Calculated properties

| Formula | Symmetry | Case | Method | Calculated electronic band gap [eV] | measured |
|---|---|---|---|---|---|
| spinel CdCr2S4 | - | geometry optimized with r2SCAN | HSE06 | 1.99 | optical gap = 1.6 eV (spinel, 298 K) |
| rock-salt CoO | Fm-3m | - | HSEsol | 3.39 | - |